Simulation summary

orthorhombic ZnMgHg₂Se₄ (Ama2, no. 40) | HSE06 | mass per unit volume 6.206 g/cm3 | mean distance to the closest neighbouring atom 2.537 Å | unit-cell parameter a 8.508 Å | cell length b 8.474 Å | lattice parameter c 11.98 Å
rhombohedral Al₃In₂AsP₄ (R3m, no. 160) | PBEsol | directional harmonic mean hole mass ⟨1/mh*⟩⁻¹ 0.254 m₀ | Hill shear modulus 37.77 GPa | modulus of elasticity (Hill average) 97.00 GPa | c11 132.0 GPa | c12 49.19 GPa